DFT results

F on the O site paired with F on the O site in baddeleyite (ZrO2) (charge +1, spin 1/2, on the O site with 3 Zr at a mean 2.09 Å and the O site with 3 Zr at a mean 2.09 Å, about C1 symmetry, nucleus: Zr with 5 O at 2.11 to 2.20 Å and 2 F at 2.21 Å, with the most spin) was studied in PBEsol on HSE06 geometries (remark: hardly checked against measurements for such a metal; much of the isotropic part may be the PAW potential's error; the isotropic part is numerically unsure by about 3 MHz; the orbital term is left out, and may be large; the isotropic part lacks core polarization), where its a_iso(⁹¹Zr) equals 48.6 MHz.